amorphous form of InGaZnO$_4$, O atom (neighbours Ga at 1.81 Å (which has 4 O), In at 2.06 Å (6 O), In at 2.10 Å (5 O)), quenched sample no. 8, free of defects by r²SCAN (remark: not checked against measurements; a learned potential made the glass) -> initial-state O 1s binding energy relative to the average for oxygen in the defect-free film -0.35 eV
a-In–Ga–Zn–O with cation ratio In:Ga:Zn = 3:1:1, O atom (bonded to 2 Ga and 1 Zn; to 2 In, 1 Ga and 1 Zn without the defect; 2.32 Å from the defect) at interstitial H (charge -1; as H on metal; nearest metals In at 1.9 Å, In at 1.9 Å, Ga at 2.7 Å, Zn at 3.0 Å and Zn at 3.0 Å) by r²SCAN (remark: not checked against measurements; a learned potential made the glass; usually not the lowest form at this charge; includes a lasting rearrangement of the glass; without the cell's charged background, about 0.2 eV higher per unit of positive charge; with the core hole its sign may differ) -> initial-state O 1s binding energy relative to the average for oxygen in the defect-free film 0.04 eV, initial-state chemical shift of the O 1s XPS binding energy from the same atom's defect-free value -0.34 eV
amorphous oxide of Ga and Zn in the atomic ratio 1:5, O atom (bonded to 4 Zn; 3.44 Å from the defect) at interstitial H (charge -1; as H on metal; nearest metals Zn at 1.6 Å, Zn at 1.7 Å, Zn at 2.2 Å, Zn at 2.8 Å and Zn at 3.2 Å) by r²SCAN (remark: not checked against measurements; a learned potential made the glass; usually not the lowest form at this charge; includes a lasting rearrangement of the glass; without the cell's charged background, about 0.2 eV higher per unit of positive charge; with the core hole its sign may differ) -> initial-state O 1s binding energy relative to the average for oxygen in the defect-free film -0.31 eV, initial-state chemical shift of the O 1s XPS binding energy from the same atom's defect-free value -0.20 eV
amorphous form of Ga$_2$O$_3$, O atom (bonded to 3 Ga; 1.43 Å from the defect) at an O vacancy (charge +2; the missing O was bonded to 3 Ga; nearest metals Ga at 1.9 Å, Ga at 2.1 Å, Ga at 2.3 Å, Ga at 3.0 Å and Ga at 3.1 Å) by r²SCAN (remark: not checked against measurements; a learned potential made the glass; includes a lasting rearrangement of the glass; without the cell's charged background, about 0.2 eV higher per unit of positive charge; with the core hole its sign may differ) -> initial-state O 1s binding energy relative to the average for oxygen in the defect-free film 0.41 eV, initial-state chemical shift of the O 1s XPS binding energy from the same atom's defect-free value 0.05 eV
amorphous In-Ga-Zn oxide (In:Ga:Zn = 2:1:1), O atom (bonded to 1 In, 1 Ga and 1 Zn; 2.79 Å from the defect) at an O vacancy (charge 0; the missing O was bonded to 2 Ga and 1 Zn; nearest metals Ga at 1.4 Å, Ga at 1.5 Å, Zn at 2.1 Å, Ga at 2.8 Å and Ga at 3.7 Å) by r²SCAN (remark: not checked against measurements; a learned potential made the glass; with the core hole its sign may differ) -> initial-state O 1s binding energy relative to the average for oxygen in the defect-free film 0.38 eV, initial-state chemical shift of the O 1s XPS binding energy from the same atom's defect-free value -0.01 eV
a-In–Ga–Zn–O with cation ratio In:Ga:Zn = 2:1:2, O atom (bonded to 2 In, 1 Ga and 1 Zn; 3.17 Å from the defect) at interstitial H (charge -1; as H on metal; nearest metals Zn at 1.6 Å, Zn at 1.7 Å, Ga at 2.8 Å, Zn at 3.3 Å and Ga at 3.3 Å) by r²SCAN (remark: not checked against measurements; a learned potential made the glass; usually not the lowest form at this charge; without the cell's charged background, about 0.2 eV higher per unit of positive charge; with the core hole its sign may differ) -> initial-state O 1s binding energy relative to the average for oxygen in the defect-free film 0.26 eV, initial-state chemical shift of the O 1s XPS binding energy from the same atom's defect-free value 0.02 eV
amorphous In-Ga-Zn oxide (In:Ga:Zn = 2:2:1), O atom (of a hydroxyl; neighbours Ga at 1.96 Å (which has 5 O), In at 2.37 Å (5 O), In at 2.40 Å (6 O); H at 0.976 Å; 0.98 Å from the defect) at interstitial H (charge +1; as a hydroxyl; nearest metals Ga at 2.4 Å, In at 2.6 Å, In at 2.7 Å, In at 3.0 Å and Ga at 3.3 Å) by r²SCAN (remark: not checked against measurements; a learned potential made the glass; includes a lasting rearrangement of the glass; without the cell's charged background, about 0.2 eV higher per unit of positive charge; with the core hole its sign may differ) -> initial-state O 1s binding energy relative to the average for oxygen in the defect-free film 1.25 eV, initial-state chemical shift of the O 1s XPS binding energy from the same atom's defect-free value 1.43 eV
a-In–Ga–Zn–O with cation ratio In:Ga:Zn = 5:1:6, O atom (bonded to 2 In and 2 Zn; 3.37 Å from the defect) at interstitial H (charge -1; as a hydroxyl; nearest metals Zn at 2.4 Å, Ga at 2.5 Å, Zn at 2.6 Å, In at 2.8 Å and In at 3.0 Å) by r²SCAN (remark: not checked against measurements; a learned potential made the glass; it may ionize in a larger cell; metals trap two of the electrons, and in HSE06 such forms are almost never as stable as charge +1; without the cell's charged background, about 0.2 eV higher per unit of positive charge; with the core hole its sign may differ) -> initial-state O 1s binding energy relative to the average for oxygen in the defect-free film 0.20 eV, initial-state chemical shift of the O 1s XPS binding energy from the same atom's defect-free value -0.27 eV